Simulation summary

Boltzmann equation in r²SCAN+rVV10 run on Al₂GeSe (I4̄2d, tetragonal) finished: coherence fraction κ_C/(κ_P + κ_C) at 300 K from r2SCAN BTE calculations = 1.12 %, ratio of largest to smallest principal lattice thermal conductivity at 300 K from the phonon Boltzmann equation at the r²SCAN level = 1.07, smallest principal value of the lattice thermal conductivity tensor at 300 K from the Boltzmann transport equation with r²SCAN = 22.77 W m-1 K-1, average relative linewidth ⟨Γ/ω⟩ at 300 K from the r2SCAN phonon Boltzmann equation = 0.74 %, isotropically averaged lattice contribution to the thermal conductivity at 300 K (vdW-corrected r2SCAN) = 23.8 W m-1 K-1
Boltzmann equation in r²SCAN+rVV10 run on KGaSb₄ (Pnma, orthorhombic) finished: coherence fraction κ_C/(κ_P + κ_C) at 300 K from r2SCAN BTE calculations = 4.58 %, ratio of largest to smallest principal lattice thermal conductivity at 300 K from the phonon Boltzmann equation at the r²SCAN level = 4.58, smallest principal value of the lattice thermal conductivity tensor at 300 K from the Boltzmann transport equation with r²SCAN = 0.73 W m-1 K-1, average relative linewidth ⟨Γ/ω⟩ at 300 K from the r2SCAN phonon Boltzmann equation = 1.47 %, isotropically averaged lattice contribution to the thermal conductivity at 300 K (vdW-corrected r2SCAN) = 1.63 W m-1 K-1
Boltzmann equation in r²SCAN run on CaCoN (P42/mmc) finished: coherence fraction κ_C/(κ_P + κ_C) at 300 K from r2SCAN BTE calculations = 1.77 %, mean fractional phonon linewidth ⟨Γ/ω⟩ at T = 300 K from r²SCAN = 1.0 %
Boltzmann equation in r²SCAN+rVV10 run on CrSI (Pmmn, orthorhombic) finished: coherence fraction κ_C/(κ_P + κ_C) at 300 K from r2SCAN BTE calculations = 0.55 %, r2SCAN+vdW average phonon linewidth-to-frequency ratio at 300 K = 0.9 %
Boltzmann equation in r²SCAN run on cubic BaF₂ finished: coherence fraction κ_C/(κ_P + κ_C) at 300 K from r2SCAN BTE calculations = 1.50 %, ratio of largest to smallest principal lattice thermal conductivity at 300 K from the phonon Boltzmann equation at the r²SCAN level = 1.00, smallest principal value of the lattice thermal conductivity tensor at 300 K from the Boltzmann transport equation with r²SCAN = 7.97 W m-1 K-1, average relative linewidth ⟨Γ/ω⟩ at 300 K from the r2SCAN phonon Boltzmann equation = 2.64 %, directionally averaged lattice contribution to the thermal conductivity at 300 K (DFT, r2SCAN) = 7.97 W m-1 K-1; vs observed: thermal conductivity = 11 W/(m K) (single crystal, 300 K)
Boltzmann equation in r²SCAN run on schafarzikite-type MgSb₂O₄ finished: coherence fraction κ_C/(κ_P + κ_C) at 300 K from r2SCAN BTE calculations = 6.61 %, ratio of largest to smallest principal lattice thermal conductivity at 300 K from the phonon Boltzmann equation at the r²SCAN level = 1.73, smallest principal value of the lattice thermal conductivity tensor at 300 K from the Boltzmann transport equation with r²SCAN = 3.63 W m-1 K-1, average relative linewidth ⟨Γ/ω⟩ at 300 K from the r2SCAN phonon Boltzmann equation = 1.69 %, lattice thermal conductivity (κ_xx + κ_yy + κ_zz)/3 at 300 K (r2SCAN, BTE) = 4.51 W m-1 K-1, direction-averaged κ_L (r2SCAN, 300 K, 20 nm grains) = 2.21 W m-1 K-1
Boltzmann equation in r²SCAN run on Gd₅Y₃O₁₂ (I2₁2₁2₁, orthorhombic) finished: coherence fraction κ_C/(κ_P + κ_C) at 300 K from r2SCAN BTE calculations = 5.79 %, average relative linewidth ⟨Γ/ω⟩ at 300 K from the r2SCAN phonon Boltzmann equation = 1.47 %
Boltzmann equation in r²SCAN+D4 run on Pt₃Se₄ (R3̄m, rhombohedral) finished: coherence fraction κ_C/(κ_P + κ_C) at 300 K from r2SCAN BTE calculations = 1.00 %, r2SCAN+vdW average phonon linewidth-to-frequency ratio at 300 K = 0.4 %
Boltzmann equation in r²SCAN+rVV10 run on Ag₂ZnSiTe₄ (I4̄, tetragonal) finished: coherence fraction κ_C/(κ_P + κ_C) at 300 K from r2SCAN BTE calculations = 8.68 %, ratio of largest to smallest principal lattice thermal conductivity at 300 K from the phonon Boltzmann equation at the r²SCAN level = 1.14, smallest principal value of the lattice thermal conductivity tensor at 300 K from the Boltzmann transport equation with r²SCAN = 0.96 W m-1 K-1, average relative linewidth ⟨Γ/ω⟩ at 300 K from the r2SCAN phonon Boltzmann equation = 3.77 %, lattice thermal conductivity (κ_xx + κ_yy + κ_zz)/3 at 300 K (r2SCAN, BTE) = 1.05 W m-1 K-1
Boltzmann equation in r²SCAN+rVV10 run on CsV₃O₈ (P2₁/m, monoclinic) finished: coherence fraction κ_C/(κ_P + κ_C) at 300 K from r2SCAN BTE calculations = 14.33 %, ratio of largest to smallest principal lattice thermal conductivity at 300 K from the phonon Boltzmann equation at the r²SCAN level = 2.39, smallest principal value of the lattice thermal conductivity tensor at 300 K from the Boltzmann transport equation with r²SCAN = 1.11 W m-1 K-1, average relative linewidth ⟨Γ/ω⟩ at 300 K from the r2SCAN phonon Boltzmann equation = 2.33 %, isotropically averaged lattice contribution to the thermal conductivity at 300 K (vdW-corrected r2SCAN) = 2.01 W m-1 K-1
Boltzmann equation in r²SCAN run on SrGe₄O₉ (P321, trigonal) finished: coherence fraction κ_C/(κ_P + κ_C) at 300 K from r2SCAN BTE calculations = 29.26 %, average relative linewidth ⟨Γ/ω⟩ at 300 K from the r2SCAN phonon Boltzmann equation = 2.09 %
Boltzmann equation in r²SCAN+rVV10 run on CrSiSe3 (R-3) finished: coherence fraction κ_C/(κ_P + κ_C) at 300 K from r2SCAN BTE calculations = 1.00 %, r2SCAN+vdW average phonon linewidth-to-frequency ratio at 300 K = 0.6 %
Boltzmann equation in r²SCAN run on ordered MgTe₀.₅Se₀.₅ (R3m, rhombohedral) finished: coherence fraction κ_C/(κ_P + κ_C) at 300 K from r2SCAN BTE calculations = 0.46 %, ratio of largest to smallest principal lattice thermal conductivity at 300 K from the phonon Boltzmann equation at the r²SCAN level = 1.24, smallest principal value of the lattice thermal conductivity tensor at 300 K from the Boltzmann transport equation with r²SCAN = 11.33 W m-1 K-1, average relative linewidth ⟨Γ/ω⟩ at 300 K from the r2SCAN phonon Boltzmann equation = 0.83 %, lattice thermal conductivity (κ_xx + κ_yy + κ_zz)/3 at 300 K (r2SCAN, BTE) = 13.18 W m-1 K-1
Boltzmann equation in r²SCAN run on MgCoF₆ (R3̄, rhombohedral) finished: coherence fraction κ_C/(κ_P + κ_C) at 300 K from r2SCAN BTE calculations = 7.19 %, mean fractional phonon linewidth ⟨Γ/ω⟩ at T = 300 K from r²SCAN = 2.8 %
Boltzmann equation in r²SCAN+rVV10 run on GaSbS₄ (P2/m, monoclinic) finished: coherence fraction κ_C/(κ_P + κ_C) at 300 K from r2SCAN BTE calculations = 2.89 %, κ_lat anisotropy (most conductive over least conductive direction) at T = 300 K in r2SCAN with a dispersion correction = 4.39, smallest principal value of the lattice thermal conductivity tensor at 300 K from the Boltzmann transport equation with r²SCAN = 1.92 W m-1 K-1, r2SCAN+vdW average phonon linewidth-to-frequency ratio at 300 K = 3.0 %, lattice thermal conductivity (κ_xx + κ_yy + κ_zz)/3 at 300 K (r2SCAN, BTE) = 5.81 W m-1 K-1
Boltzmann equation in r²SCAN run on In₄Se₃ (Pnnm, orthorhombic) finished: coherence fraction κ_C/(κ_P + κ_C) at 300 K from r2SCAN BTE calculations = 17.00 %, ratio of largest to smallest principal lattice thermal conductivity at 300 K from the phonon Boltzmann equation at the r²SCAN level = 2.57, smallest principal value of the lattice thermal conductivity tensor at 300 K from the Boltzmann transport equation with r²SCAN = 0.43 W m-1 K-1, average relative linewidth ⟨Γ/ω⟩ at 300 K from the r2SCAN phonon Boltzmann equation = 4.00 %, directionally averaged lattice contribution to the thermal conductivity at 300 K (DFT, r2SCAN) = 0.71 W m-1 K-1; vs observed: thermal conductivity = 1 W/(m K) (polycrystal, 298 K, spark plasma sintered, micron-sized grains)
Boltzmann equation in r²SCAN run on defect chalcopyrite ZnAl₂Te₄ finished: coherence fraction κ_C/(κ_P + κ_C) at 300 K from r2SCAN BTE calculations = 1.00 %, ratio of largest to smallest principal lattice thermal conductivity at 300 K from the phonon Boltzmann equation at the r²SCAN level = 1.09, lowest directional κ_L at 300 K (r2SCAN) = 6.00 W m-1 K-1, average relative linewidth ⟨Γ/ω⟩ at 300 K from the r2SCAN phonon Boltzmann equation = 0.70 %, lattice thermal conductivity (κ_xx + κ_yy + κ_zz)/3 at 300 K (r2SCAN, BTE) = 6.19 W m-1 K-1
Boltzmann equation in r²SCAN run on clinohedrite (CaZnSiO₄·H₂O) finished: coherence fraction κ_C/(κ_P + κ_C) at 300 K from r2SCAN BTE calculations = 8.00 %, ratio of largest to smallest principal lattice thermal conductivity at 300 K from the phonon Boltzmann equation at the r²SCAN level = 1.38, lowest directional κ_L at 300 K (r2SCAN) = 3.60 W m-1 K-1, average relative linewidth ⟨Γ/ω⟩ at 300 K from the r2SCAN phonon Boltzmann equation = 2.30 %, lattice thermal conductivity (κ_xx + κ_yy + κ_zz)/3 at 300 K (r2SCAN, BTE) = 4.42 W m-1 K-1
Boltzmann equation in r²SCAN+rVV10 run on Sn₂SiTe₆ (C2/c, monoclinic) finished: coherence fraction κ_C/(κ_P + κ_C) at 300 K from r2SCAN BTE calculations = 17.45 %, ratio of largest to smallest principal lattice thermal conductivity at 300 K from the phonon Boltzmann equation at the r²SCAN level = 1.70, smallest principal value of the lattice thermal conductivity tensor at 300 K from the Boltzmann transport equation with r²SCAN = 0.40 W m-1 K-1, average relative linewidth ⟨Γ/ω⟩ at 300 K from the r2SCAN phonon Boltzmann equation = 2.44 %, lattice thermal conductivity (κ_xx + κ_yy + κ_zz)/3 at 300 K (r2SCAN, BTE) = 0.51 W m-1 K-1
Boltzmann equation in r²SCAN+rVV10 run on KInTe₂ (I4/mcm, tetragonal) finished: coherence fraction κ_C/(κ_P + κ_C) at 300 K from r2SCAN BTE calculations = 3.00 %, ratio of largest to smallest principal lattice thermal conductivity at 300 K from the phonon Boltzmann equation at the r²SCAN level = 2.82, smallest principal value of the lattice thermal conductivity tensor at 300 K from the Boltzmann transport equation with r²SCAN = 1.10 W m-1 K-1, average relative linewidth ⟨Γ/ω⟩ at 300 K from the r2SCAN phonon Boltzmann equation = 2.40 %, lattice thermal conductivity (κ_xx + κ_yy + κ_zz)/3 at 300 K (r2SCAN, BTE) = 1.76 W m-1 K-1
Boltzmann equation in r²SCAN run on NaTa₃O₈ (P2₁/c, monoclinic) finished: coherence fraction κ_C/(κ_P + κ_C) at 300 K from r2SCAN BTE calculations = 14.60 %, r2SCAN anisotropy ratio (max/min) of the lattice thermal conductivity κ_L at 300 K = 1.94, lowest directional κ_L at 300 K (r2SCAN) = 2.55 W m-1 K-1, mean fractional phonon linewidth ⟨Γ/ω⟩ at T = 300 K from r²SCAN = 1.9 %, lattice thermal conductivity (κ_xx + κ_yy + κ_zz)/3 at 300 K (r2SCAN, BTE) = 3.59 W m-1 K-1
Boltzmann equation in r²SCAN run on Mg₂ZnSe₂S (Cmc2₁, orthorhombic) finished: coherence fraction κ_C/(κ_P + κ_C) at 300 K from r2SCAN BTE calculations = 1.28 %, ratio of largest to smallest principal lattice thermal conductivity at 300 K from the phonon Boltzmann equation at the r²SCAN level = 1.14, smallest principal value of the lattice thermal conductivity tensor at 300 K from the Boltzmann transport equation with r²SCAN = 9.83 W m-1 K-1, average relative linewidth ⟨Γ/ω⟩ at 300 K from the r2SCAN phonon Boltzmann equation = 1.10 %, lattice thermal conductivity (κ_xx + κ_yy + κ_zz)/3 at 300 K (r2SCAN, BTE) = 10.60 W m-1 K-1, direction-averaged κ_L (r2SCAN, 300 K, 20 nm grains) = 2.55 W m-1 K-1
Boltzmann equation in r²SCAN+rVV10 run on YCuTe₂ (P2/m, monoclinic) finished: coherence fraction κ_C/(κ_P + κ_C) at 300 K from r2SCAN BTE calculations = 7.00 %, ratio of largest to smallest principal lattice thermal conductivity at 300 K from the phonon Boltzmann equation at the r²SCAN level = 1.98, smallest principal value of the lattice thermal conductivity tensor at 300 K from the Boltzmann transport equation with r²SCAN = 1.52 W m-1 K-1, average relative linewidth ⟨Γ/ω⟩ at 300 K from the r2SCAN phonon Boltzmann equation = 3.10 %, lattice thermal conductivity (κ_xx + κ_yy + κ_zz)/3 at 300 K (r2SCAN, BTE) = 2.22 W m-1 K-1
Boltzmann equation in r²SCAN run on stannite CuZn₂InS₄ finished: coherence fraction κ_C/(κ_P + κ_C) at 300 K from r2SCAN BTE calculations = 1.45 %, ratio of largest to smallest principal lattice thermal conductivity at 300 K from the phonon Boltzmann equation at the r²SCAN level = 1.01, lowest directional κ_L at 300 K (r2SCAN) = 13.6 W m-1 K-1, average relative linewidth ⟨Γ/ω⟩ at 300 K from the r2SCAN phonon Boltzmann equation = 1.55 %, lattice thermal conductivity (κ_xx + κ_yy + κ_zz)/3 at 300 K (r2SCAN, BTE) = 13.66 W m-1 K-1